DFT results

HISS gives a V_O–2F complex near the o-HfO₂(100)/a-SiO₂ interface (0.7 Å deep in the o-phase HfO₂, relative to interface 1) (remark: one site in one model; shallow levels aren't counted; includes a wider rearrangement of the stack) a stable charge with the Fermi level at the VBM of orthorhombic HfO2 of 2 e and a stable charge with the Fermi level at the CBM of orthorhombic HfO2 of -2 e.